{"compound": "an O vacancy with added N near the interface of amorphous Al2O3 on amorphous SiO2", "system": "1.2 Å into the amorphous Al2O3 from interface 1", "method": "r2SCAN", "remark": "one site in one model; the same calculation in HSE06 missed its lab check", "0/-1 CTL referenced to the VBM of amorphous Al2O3 [eV]": 1.49}
{"compound": "near-interfacial V_O in an amorphous Al2O3/InGaZnO4 bilayer, both layers amorphous", "system": "4.2 Å into the amorphous Al2O3 from interface 2, at a site bonded to 3 Al", "method": "HSE06", "remark": "one site in one model; one charge is only metastable; not converged with the cell's size; a lower structure may be missing; this method missed its lab check", "+2/0 CTL referenced to the VBM of amorphous Al2O3 [eV]": 4.42, "energy from the +2/0 transition level up to the amorphous Al2O3 CBM [eV]": 1.02}
{"compound": "interstitial O atom in the vicinity of the a-Al2O3/a-InGa3Zn2O8 interface", "system": "2.9 Å into the amorphous Al2O3 from interface 2, bonded to 2 O at charge +2, bonded to 3 Al at charge -2", "method": "HSE06", "remark": "one site in one model; a metastable level; the glass itself may hold the carrier; this method missed its lab check", "-1/-2 CTL referenced to the VBM of amorphous Al2O3 [eV]": 1.87, "energy from the -1/-2 transition level up to the amorphous Al2O3 CBM [eV]": 3.57}
{"compound": "interstitial H near the interface of amorphous Al2O3 on amorphous In3GaZn2O8", "system": "0.5 Å into the amorphous In3GaZn2O8 from interface 1, bonded to 1 O at charge +1, bonded to 1 In + 1 Zn at charge -1", "method": "HSE06", "remark": "one site in one model; one charge is only metastable; its depth differs with its charge; this method missed its lab check", "+1/-1 CTL referenced to the VBM of amorphous Al2O3 [eV]": 3.12, "energy from the +1/-1 transition level up to the amorphous Al2O3 CBM [eV]": 2.32}
{"compound": "an As vacancy near the interface of Al2O3 on cation-terminated In0.5Ga0.5As(001)", "system": "4.8 Å into the In0.5Ga0.5As from interface 2, the lower cation-terminated (001) face of In0.5Ga0.5As against Al2O3, at a site bonded to 2 Ga + 2 In", "method": "HSE06", "remark": "one site in one model; one charge is only metastable; this method missed its lab check", "+2/+1 CTL referenced to the VBM of amorphous Al2O3 [eV]": 1.43, "energy from the +2/+1 transition level up to the amorphous Al2O3 CBM [eV]": 4.01, "+1/0 CTL relative to the In0.5Ga0.5As VBM [eV]": 0.76, "energy from the +1/0 defect transition level up to the In0.5Ga0.5As CBM [eV]": -0.24, "+1/0 CTL referenced to the VBM of amorphous Al2O3 [eV]": 2.66, "energy from the +1/0 transition level up to the amorphous Al2O3 CBM [eV]": 2.78}